| compound | case | theory | remark | result |
|---|---|---|---|---|
| Ta adatom on a free-standing GaS monolayer containing a single top-layer S vacancy | - | r2SCAN+rVV10 | not checked against measurements; the top is a crossing of two electronic states; a trap on the path costs more to leave; from below, a trap on the path costs more to leave; assumes that the spin changes freely; this method shows no barrier at that structure | barrier to pass through the sheet from where it lands (from below) -0.02 eV |
| β-Si3N4(0001) with 6.0 NH2 and 6.0 NH per nm² | etch step (*N)2(*NH)Zr(NH2) + HCl(g) → (*N)2(*NH)ZrCl + NH3(g) (HCl replacing NH2; Zr in place of the reacting Si atom; the site also has a dative bond to *NH), 1.50 nm² cell | r2SCAN+rVV10 | the saddle covers only a later part of the step; the saddle may be that of another motion | zero-point correction to the activation barrier (from the start of the path) -0.05 eV; zero-point correction to the transition-state energy (relative to the separated reactants) 0.19 eV |
| amorphous In-Zn oxide (In:Zn = 2:1) | O atom (neighbours Zn at 1.93 Å (which has 4 O), In at 2.10 Å (5 O), In at 2.11 Å (4 O); 2.45 Å from the defect) at interstitial H (charge -1; as H on metal; nearest metals Zn at 1.7 Å, In at 2.0 Å, Zn at 2.7 Å, In at 2.8 Å and In at 3.2 Å) | LAK on r2SCAN geometries | such values missed their lab check; a learned potential made the glass; usually not the lowest form at this charge | quadrupole coupling C_Q of ¹⁷O 4.83 MHz; field-gradient asymmetry η 0.52 |
| Si(100)-(2×1), with one OH and one H on each dimer, and every OH on the same side of the row | reaction O-H* + InMe3 → O-InMe2* + CH4 (first ligand exchange), 1.18 nm² cell | transition-state theory on HSE06-D3(BJ)//r2SCAN+rVV10 with a CCSD(T) cluster correction | r2SCAN+rVV10 missed its lab check on barriers | log10 of the rate of crossing the barrier in s⁻¹ (from the gas at 1 Torr, per free site, 100 °C) 3.3; log10 of the rate of crossing the barrier in s⁻¹ (from the gas at 1 Torr, per free site, 200 °C) 2.8; log10 of the rate of crossing the barrier in s⁻¹ (from the gas at 1 Torr, per free site, 300 °C) 2.4; log10 of the rate of crossing the barrier in s⁻¹ (from the gas at 1 Torr, per free site, 400 °C) 2.2; log10 of the rate constant of crossing the barrier in s⁻¹ (from the adsorbed state, 100 °C) 4.6; log10 of the rate constant of crossing the barrier in s⁻¹ (from the adsorbed state, 200 °C) 6.6 |